Computed values

With r²SCAN, we obtain for an extra Sr atom in OSG (SiCOH) with a CH3:Si ratio of 1:3 (charge state q = +1, lowest-energy site per supercell, averaged over supercells) (remark: this method missed its lab check; the glass is a bond-switching model) a NN distance around Sr of 2.32 angstrom.

With GGA-PBEsol, we obtain for a random distribution of Re on the Cu sublattice of CuAl2 (I4/mcm) (Cu-site fraction 9%, overall site fraction 2.9/100) a root-mean-square displacement of atoms from their ideal lattice positions of 0.05 angstrom and a maximum principal strain across cells, referenced to the volume-matched perfect crystal, with an uncertainty of up to 2 percentage points of 0.5 %.

With r2SCAN+rVV10, we obtain for polar orthorhombic Hf0.5Zr0.5O2 (space group 29) with cation-site Gd at 6.25% and compensating O vacancies on 1.56% of the O sublattice (coherent with the (001) plane of the polar phase at +2% biaxial strain, in its own most stable orientation, one SQS supercell (Hf15Zr15Gd2O63)) a Gd effective coordination number of 6.4, an average first-shell bond length of Gd of 2.306 angstrom, a Hf effective coordination number of 6.6, an average first-shell bond length of Hf of 2.139 angstrom, a Zr effective coordination number of 6.5 and an average first-shell bond length of Zr of 2.148 angstrom.

With ωB97M-V/SMD//B3LYP-D4, we obtain for the H3PO4-induced splitting of the Si–N bond in a water-solvated silicon nitride cluster (SiF3-N(SiH3)2) (4 extra explicit H2O, [etchant] = 1 M, associative pathway) (remark: this method missed its lab check) an E_elec(RC) rel. to isolated reactants of -37.8 kJ/mol, a ΔE‡_el (separated reactants → TS1, Si-O bond formation) of -38.7 kJ/mol, a ΔE_elec of the first intermediate (adduct) vs. separated reactants of -62.5 kJ/mol, a ΔE_elec of the H-transfer transition state TS2 vs. separated reactants of -25.6 kJ/mol, an electronic energy of the adduct intermediate IM2 with respect to the separated reactants of -49.2 kJ/mol and a ΔEel of the Si–N bond-breaking transition state TS3 vs. separated reactants of -43.5 kJ/mol.

With HSE06 on r2SCAN geometries, we obtain for an In atom (bonded to 6 O at 2.10 to 2.32 Å) in amorphous InZnO_x (In/Zn = 1/5) (defect-free quenched configuration #6) (remark: such values missed their lab check, which had only other elements; a learned potential made the glass) a ¹¹⁵In nuclear quadrupole coupling constant (C_Q) of 186 MHz.

With LAK ΔSCF on r2SCAN geometries, we obtain for a Ga atom (with a share of the trapped electrons; neighbours O at 1.87, 1.89 and 1.90 Å; nearest metal Ga at 2.60 Å; 1.55 Å from the defect) at an O vacancy with one H 2.1 Å away (charge -1; as H on metal; the missing O was bonded to 1 In and 2 Ga; the metals nearest to the vacant site are Ga at 1.6 Å, Ga at 1.6 Å, In at 2.3 Å, Ga at 3.5 Å and Ga at 3.8 Å) in amorphous oxide with a metal composition of In:Ga:Zn = 2:3:1 (remark: not checked against measurements; a learned potential made the glass; metals trap two of the electrons, and in HSE06 such forms are almost never as stable as charge +1; without the cell's charged background, about 0.2 eV higher per unit of positive charge) an EB(Ga 2p) − ⟨EB(Ga 2p, defect-free film)⟩ of -0.46 eV.

Calculations on C interstitial near the nitrided SiO2/4H-SiC interface on the polar (0001) and (000-1) faces (5.6 Å into the amorphous SiO2 from interface 1, the Si face, (0001), of 4H-SiC against nitrided SiO2, bonded to 1 O + 1 Si at charge +2, bonded to 1 O + 2 Si at charge -1) with HSE (remark: one site in one model) yield a net magnetic moment (spin only) in charge state -1 of 1 μB, a d_min of the C atom (bond to O, q = -1) of 1.350 angstrom, an atomic charge of C in the intrinsic atomic orbital basis, charge state -1 of -0.53 e and a Hirshfeld spin moment of the C atom carrying the most spin, charge state -1 of 0.50 μB.

Calculations on Ge dangling bond with two Ge and one O back bonds near the Ge(001)/SiO2 interface (0.6 Å into the Ge from interface 1, total charge 0, reaction: Ge• + H2 → Ge-H + H) with RPBE (remark: one path at one site in one model; not checked against measurements) yield an E(separated products) − E(separated reactants) of 1.74 eV.

With r2SCAN+rVV10, we obtain for Zn_4 cluster on monolayer MoSe2 (energetically best mounded or standing shape) a smallest Zn-Zn separation within the cluster of 2.58 angstrom, a shortest bond length to surface Se of 2.95 angstrom, a Q_Bader of the cluster of 0.22 e, a Hirshfeld net spin population N↑ − N↓ of the cluster of 0.0 μB and an energy to detach the cluster from the support with its shape held frozen (positive if bound) of 0.62 eV.

With DFT-LDA, we obtain for polar orthorhombic HfO2 (space group 29) with cation-site Lu at 6.25% and compensating O vacancies on 1.56% of the O sublattice ((001) film with εxx = εyy = -2% in the film plane, one quasirandom Hf30Lu2O63 supercell, monodomain, index 1 for the long axis, index 3 for the polarization direction relative to fluorite) (remark: not checked against measurements) a C44 of 92 GPa, a C55 of 100 GPa and a C66 of 143 GPa.

Calculations on AlH(CH3)Cl(a) → AlH(CH3)(a) + Cl(a) on RuAl(110)-Al/Ru with optB88-vdW//rev-vdW-DF2 (remark: the same calculation in rev-vdW-DF2 missed its lab check) yield an activation energy from the adsorbed reactant of 0.11 eV and an energy of the activated complex relative to the reactant in the gas phase of -2.71 eV.

With PBEsol on HSE06 geometries, we obtain for N on O's site next to Zn on Sn's site in rutile SnO2 (P42/mnm) (charge 0, spin 1/2, about C1 symmetry, nucleus: O with 3 Sn at 2.05 to 2.08 Å, 2.8 Å from the atom with the most spin) a ¹⁷O isotropic hyperfine coupling constant of -8.68 MHz, an anisotropic ¹⁷O hyperfine coupling constant b (A∥ = a + 2b) of -6.26 MHz, a ¹⁷O quadrupolar coupling constant CQ of 6.18 MHz and a N↑ − N↓ in the atom's Voronoi cell of 0.037 electrons.

With LAK on r2SCAN geometries, we obtain for an O atom (bonded to 1 Ga and 3 Zn; 3.78 Å from the defect) at an O vacancy holding one H (charge -1; as H on metal; the missing O was bonded to 1 Ga and 3 Zn; nearest metals Ga at 1.6 Å, Zn at 1.8 Å, Zn at 2.1 Å, Zn at 2.7 Å and Ga at 3.2 Å) in amorphous GaZnO_x (Ga/Zn = 1/5) (remark: such values missed their lab check; a learned potential made the glass; metals trap two of the electrons, and in HSE06 such forms are almost never as stable as charge +1) a ¹⁷O C_Q of 1.14 MHz.

With transition-state theory with Eckart tunneling on ωB97M-V//ωB97X-D3(BJ), we obtain for the gas-phase formation of WO(NH2)4 and HCl from WO(NH2)3Cl and NH3 by protonolysis (remark: this method missed its lab check on rates) a log10 of the high-pressure-limit rate constant (cm³ molecule⁻¹ s⁻¹) at 100 °C of -23.5, a log10 of the high-pressure-limit rate constant (cm³ molecule⁻¹ s⁻¹) at 200 °C of -21.1, a log10 of the high-pressure-limit rate constant (cm³ molecule⁻¹ s⁻¹) at 300 °C of -19.6 and a log10 of the high-pressure-limit rate constant (cm³ molecule⁻¹ s⁻¹) at 400 °C of -18.6.

With GGA-PBEsol, we obtain for Janus monolayer NbOClBr of NbOI2 type with Cl on top and Br on the bottom (homogeneous polarization reversal with the lattice held fixed) (remark: not checked against measurements) a ΔEsw of 14.88 meV per 8-atom cell.

With DD-r2SCAN, we obtain for the H_{i}–P_{Si} complex in α-quartz SiO2 (P3_221) (total magnetic moment 0 μB for q = 0 and 1 μB for q = -1) (remark: one charge is never the lowest (negative U); one vibration describes it poorly; from an extrapolated curve; such values missed their lab check) a mean number of phonons emitted (Huang–Rhys factor) on relaxing in charge state -1 from the charge 0 geometry of 110.

Calculations on the etch step (*Si)(*SiH)2SiF + HF(g) + H2O(g) → (*Si)(*SiH)SiF2 + *SiH2 + H2O(g) (HF breaking the Si-Si chain bond, with H2O as the proton's relay) on Si(110), with one H on each top Si atom (1.25 nm² cell) with r2SCAN+rVV10 (remark: not checked against measurements) yield an E(slab with both reactants co-adsorbed) − E(slab) − ΣE(isolated molecules) of -0.84 eV, a net energy change from isolated reactants to isolated products of -0.42 eV, a final-state energy relative to the separated reactants (products still adsorbed) of -0.61 eV and an E_des of the gaseous product of 0.19 eV.

Calculations on HCl* → Cl* + H*, IrAl(110), Al/Ir-terminated, 7.8 Cl·nm⁻² pre-adsorbed (simulation cell of 1.02 nm² in the surface plane) with optB88-vdW//rev-vdW-DF2 (remark: the same calculation in rev-vdW-DF2 missed its lab check on clean surfaces' barriers; the barrier may be too high, as the path starts above the reactants' lowest state; the layer rearranges into a higher form than its reference, and a lower one may exist) yield an activation energy from the adsorbed reactant of 0.87 eV and an energy of the activated complex relative to the reactant in the gas phase of 0.67 eV.

With rev-vdW-DF2 on r2SCAN+rVV10 geometries, we obtain for one He atom in Y2Si2O7 glass (at one cell's bottleneck, in a ring of 3 Y, 1 Si and 4 O atoms, centred 1.77 Å from the nearest atom of the undisturbed glass, closest contact He to O 2.12 Å) (remark: not checked against measurements; a learned potential made the glass; bonds of the glass change) an overall permeation barrier along the optimal minimum-energy path (MEP) through the glass, referenced to the isolated gas species of 1.04 eV and an Ea for diffusion (highest transition state on the easiest route through the glass vs. the most stable site) of 0.97 eV.

Calculations on Pd impurity in Ta (P4_2/mnm) with r²SCAN (remark: this method missed its lab check) yield an activation energy for interstitial diffusion at equilibrium, referenced to the most stable site of 4.57 eV.

With r²SCAN, we obtain for the Mg-doped Σ19(331)[1-10] symmetric tilt GB of fcc Cu (solute swapped for a Cu atom 3.3 Å from the plane of the boundary, one per 1.11 nm² of boundary area) (remark: this method missed its lab check) an E_seg vs. substitutional solute in bulk Cu (E_seg < 0: segregation favored) of -0.07 eV.

Calculations on a surface Hf atom (bonded to 3 O and 3 F; 2.7 Å below the adsorbate-free surface's top heavy atom) beside intact adsorbed H2O2 on amorphous HfO2 with 6.7 F per nm² (coverage 0.84 per nm²) with r2SCAN ΔSCF on r2SCAN+rVV10 geometries (remark: its lab check passed, but had no case like this; one small patch, and a learned potential made the glass; the surface is metastable, as it has a lower form; its calibration, in a metal, may not carry over; a bond of the surface opens; less sure for a transition metal in a compound) yield a binding energy Eb of the hafnium 4f7/2 level with respect to the vacuum level of the surface without adsorbates (calibrated to one measured line) of 22.76 eV.

Calculations on the Y_{Al}–Be_{Al} complex in w-AlN (charge 0, spin 1/2, about C1 symmetry, nucleus: Y with 5 N at 2.13 to 2.87 Å, part of the defect, 2.19 Å from the atom with the most spin) with r2SCAN on HSE06 geometries (remark: the isotropic part lacks core polarization) yield an isotropic part of the ⁸⁹Y hyperfine tensor of -33.5 MHz and an axial component b of the ⁸⁹Y hyperfine tensor (where A∥ = a + 2b) of -12.2 MHz.

Calculations on an additional Y atom in carbon-doped oxide (SiCOH) with one methyl per Si atom (average of the lowest-energy sites of the cells) with r2SCAN+rVV10 on r2SCAN geometries (remark: not checked against measurements; the glass is a bond-switching model) yield a trap level Et − Ev (2+/+) of 1.08 eV and a trap level Et − Ev (+/0) of 4.60 eV.

With r2SCAN+rVV10, we obtain for initially unpassivated ruthenium (10-10) surface with sulfur adsorbed to an areal density of 13.1 atoms/nm² (lateral cell area of 0.92 nm²) (remark: a rebuilt layer, which a real surface needn't reach; r2SCAN+rVV10's magnetism here may be an artefact) a Bader charge state (average net charge) of newly added S attached to 3 Ru of -0.39 e and a mean length of the S-Ru bonds formed by added S with Ru coordination number 3 of 2.304 angstrom.

With r²SCAN, we obtain for Ti on Ge's site in alpha-quartz GeO2 (P3121) (charge 0, atom: Ge with 4 O at 1.74 to 1.76 Å, 3.2 Å from the defect) a Ge Bader charge q (ground state) of 2.52 e and a Δq_Bader(Ge) relative to the pristine bulk of 0.00 e.

Calculations on an O atom (bonded to 1 Ga and 3 Zn; 3.36 Å from the defect) at an O vacancy (charge +2; the missing O was bonded to 1 Ga and 2 Zn; nearest metals Zn at 1.9 Å, Ga at 2.4 Å, Zn at 2.4 Å, Ga at 2.7 Å and Zn at 2.8 Å) in amorphous Ga-Zn oxide (Ga:Zn = 1:1) with r²SCAN (remark: not checked against measurements; a learned potential made the glass; without the cell's charged background, about 0.2 eV higher per unit of positive charge; with the core hole its sign may differ) yield an initial-state O 1s binding energy relative to the average for oxygen in the defect-free film of 0.42 eV and an initial-state O 1s core-level binding energy shift relative to the same atom in the defect-free structure of 0.35 eV.

With rev-vdW-DF2, we obtain for the reaction Rh(cod)(Cp)* → Rh(Cp)* + cod* on Rh(211) precovered with 7.3 CO per nm² (1.78 nm² cell, cod: 1,5-cyclooctadiene) (remark: the barrier may be far too high, as the path may not begin at the reactant's lowest pose; DFT didn't follow the whole path) a Rh–C distance in the transition state, breaking bond of 2.97 angstrom, a ν_imag of the transition state (magnitude, slab frozen) of 91 cm⁻¹, a q_Bader(ads) at the TS of 0.19 e and a ZPE correction to the forward barrier of -0.11 eV.

With TASK, we obtain for N-on-O substitutional defect near the amorphous Al2O3/amorphous InGaZn4O7 heterointerface (2.2 Å from interface 1 in a-InGaZn4O7, coordinated by 4 Zn) (remark: one site in one model; the same calculation in HSE06 missed its lab check) a defect effective U parameter centered on charge state 0 of 0.98 eV.

With HSE06 on r2SCAN+rVV10 geometries, we obtain for tetragonal (P42/nmc) ZrO2 with C on 1.56% of the anion sites and compensating vacancies on 1.56% of the O sites (stress-free, Zr32CO62 cell) (remark: not checked against measurements) an E_HOMO − E_HOMO(polar Pca2_1 phase), anion-aligned of 0.12 eV and an E_CBM − E_CBM(polar Pca21 phase), aligned at the anions of 0.32 eV.

With B3LYP-D4/C-PCM, we obtain for the second intermediate of Si–Sn bond scission in SiH2(OH)–SnH3 (SiGeSn cluster model) by aqueous F⁻ (3 further explicit waters, etchant at 1 mol/L, associative path; at this point: with the bond broken and a new group on the center) a d(Si–Sn) for the bond to the leaving group of 4.450 angstrom, a silicon–fluorine distance in the new bond of 1.635 angstrom and an angle between the newly bound group and the leaving group at the reaction center of 166 °.

With RPBE, we obtain for Cu at the Σ3(112)[1-10] symmetric tilt GB in fcc Al (1.28 at/nm² of solute) (remark: the same calculation in r2SCAN missed its lab check) a min. E_seg, E(most stable segregation site) − E(most stable site in bulk Al) of -0.20 eV.